DFT results

crystal, symmetry, functional, density of electronic states g(E) within roughly 0.4 eV on either side of the Fermi level [states/eV per atom]
WSnGe2O8, No. 10, revTPSS, 0.217